Calculated properties

| compound | space group | system | functional | remark | result | observed |
|---|---|---|---|---|---|---|
| LaZnGa | C2/m | - | DFT-r2SCAN | - | d_min(Ga–any atom) 2.581 angstrom | - |
| GaCr6P | No. 200 | - | DFT-r2SCAN | - | ν_VRH 0.253; longitudinal sound velocity vl (polycrystalline) 7.786 km s⁻¹; polycrystalline transverse sound velocity 4.478 km s⁻¹; elastic-constant Debye temperature TD 659.5 K | - |
| AlTa | No. 123 | - | DFT-PBEsol | - | calculated Eg 0.00 eV | AlTa (phase not stated): band gap = 0 eV (metallic, no gap) |
| InNi4La | No. 65 | - | DFT-r2SCAN | - | DOS within ~0.2 eV of EF 0.610 states/eV per atom | - |
| VCu | Pm-3m | - | DFT-HSE06 | - | DOS within ~0.2 eV of EF 0.373 states/eV per atom; ⟨vF⟩ 2.438 10⁵ m/s | - |
| ZnAl2Se4 (zinc aluminum selenide) | No. 166 | - | DFT (LDA) | - | electron band mass 0.14 m_e | - |
| Ag2AlGaSe4 | I-4 | - | PET-MAD-S 1.6+D3(BJ) (machine-learned potential) | without LO-TO splitting | highest optical phonon frequency at Γ 349 cm^-1 | - |
| Ag3P11 | Cm | +2% biaxial strain in the (100) plane | r2SCANh | - | energy at which optical absorption first reaches 10 per micrometre 2.413 eV; 589 nm reflectivity 33.54 %; real part of the complex refractive index at 589 nm 3.749; k at 589 nm 0.101; real part of the complex refractive index at 193 nm 1.936; k at 193 nm 2.244 | - |